[DFT-HSE06] ZnTe (F-43m, #216), Cu dopant on a Zn site, in its lowest form at each charge (remark: not checked against measurements): Fermi level above E_V at which the stable charge state changes between 0 and -1, for a hydrostatic volume change of -1.5% = 0.187 eV, Fermi level above E_V at which the stable charge state changes between 0 and -1, for a hydrostatic volume change of +1.5% = 0.198 eV, charge transition level ε(0/-1) relative to the VBM at -2% biaxial strain in the (001) plane, most favorable defect orientation = 0.178 eV, charge transition level ε(0/-1) relative to the VBM at +2% biaxial strain in the (001) plane, most favorable defect orientation = 0.184 eV, ε(0/-1) − E_VBM for the lowest-energy orientation under [110] uniaxial stress at -1% strain = 0.178 eV, ε(0/-1) − E_VBM for the lowest-energy orientation under [110] uniaxial stress at +1% strain = 0.191 eV
[DFT-HSE06] monoclinic HfO2, Sr dopant on a Hf site neighboring a W dopant on a Hf site, in its lowest form at each charge (remark: the supercell may bias an open shell's anisotropy; not checked against measurements): Fermi level above E_V at which the stable charge state changes between -1 and -2, for a hydrostatic volume change of -1.5% = 4.087 eV, Fermi level above E_V at which the stable charge state changes between -1 and -2, for a hydrostatic volume change of +1.5% = 3.935 eV, ε(-1/-2) − E_VBM at +2% biaxial (001) strain = 3.910 eV, thermodynamic transition level ε(-1/-2) relative to the valence band maximum, uniaxial stress along [100] giving -1% strain = 4.049 eV, thermodynamic transition level ε(-1/-2) relative to the valence band maximum, uniaxial stress along [100] giving +1% strain = 3.949 eV
[DFT-HSE06] rutile GeO2 (P4_2/mnm, #136), Tc dopant on a Ge site, in its lowest form at each charge (remark: the supercell may bias an open shell's anisotropy; not checked against measurements): Fermi level above E_V at which the stable charge state changes between +1 and 0, for a hydrostatic volume change of -1.5% = 1.346 eV, Fermi level above E_V at which the stable charge state changes between +1 and 0, for a hydrostatic volume change of +1.5% = 1.294 eV, ε(+1/0) − E_VBM at -2% biaxial (001) strain = 1.387 eV, ε(+1/0) − E_VBM at +2% biaxial (001) strain = 1.322 eV, thermodynamic transition level ε(+1/0) relative to the valence band maximum, uniaxial stress along [100] giving -1% strain = 1.329 eV, thermodynamic transition level ε(+1/0) relative to the valence band maximum, uniaxial stress along [100] giving +1% strain = 1.319 eV
[DFT-HSE06] quartz (SiO2) (P3_221, #154), Ga dopant on a Si site neighboring a Ga dopant on a Si site, in its lowest form at each charge (remark: the pair may not be bound; the supercell may bias an open shell's anisotropy; not checked against measurements): Fermi level above E_V at which the stable charge state changes between -1 and -2, for a hydrostatic volume change of -1.5% = 3.373 eV, Fermi level above E_V at which the stable charge state changes between -1 and -2, for a hydrostatic volume change of +1.5% = 3.387 eV, ε(-1/-2) − E_VBM at -2% biaxial (001) strain = 3.371 eV, ε(-1/-2) − E_VBM at +2% biaxial (001) strain = 3.387 eV, ε(-1/-2) − E_VBM for the lowest-energy orientation under [100] uniaxial stress at -1% strain = 3.380 eV, ε(-1/-2) − E_VBM for the lowest-energy orientation under [100] uniaxial stress at +1% strain = 3.374 eV